Computed values

Compound, Symmetry, Functional, Result
Li2PdPb, No. 216, PBEsol with the coupling to phonons, γ 4.81 mJ/(mol K²)
K2Nb4O11, No. 8, r2SCAN, net spin moment 0.00 μ_B/atom
Nb3SbS6, No. 8, r2SCAN, volume per atom 20.4 Å³ per atom
Re3SnAs6, Cmce, r2SCAN+rVV10, formation enthalpy -0.12 eV atom⁻¹